At the r2SCAN+D3 level, tetragonal Li2 Na1 O4 V1 (#121) shows a crystal density of 2.88 g cm⁻³ and an energy relative to the most stable decomposition products of 4 meV atom⁻¹.